DFT results

According to PBEsol, a neutral vacant Au site in Rb2CuAuCl6 in I4/mmm (40-atom cell) (remark: doubtful: the moment doesn't fit the electron count, so bands are partly filled on this k-mesh) has a M_tot per cell of 0.750 μ_B and a maximum atom-resolved spin moment of 0.171 μ_B.
At the r2SCAN level, a Cd-on-Cu substitution in LaYAgCu in P4mm (1 in 8) shows a density of states within about 0.4 eV of the Fermi energy of 0.815 states/eV per atom.
At the EAM (force field) level, Fe2PtPdNi2 in P4/mmm (remark: doubtful: it relaxed to a cell whose proportions differ from the given one's by over 8%) shows an atomic volume of 12 Å³/atom.
At the HSE06 level, Y4Ir2Pd in R-3m (remark: doubtful: it includes the strain energy of another functional's geometry) shows an E_form of -0.9 eV/atom.
According to BLYP, the (001) surface of TaTi2O6 in P4_2/mnm (8.9 Å film) has a computed energy band gap of 0.2 eV.
According to LAK, Cs2YbBrCl3 in Immm has an atomic volume of 37 Å³/atom.
At the optB88-vdW level, V3Ag2SbS6 in P-62m shows a density of states within about 0.4 eV of the Fermi energy of 0.569 states/eV per atom.
At the HSE06 level, a S-on-Br substitution in K2PtBr4 in P4/mmm (1 in 16) (remark: doubtful: the result may have an error that comes from the set-up or the analysis) shows a maximum atom-resolved spin moment of 0.415 μ_B.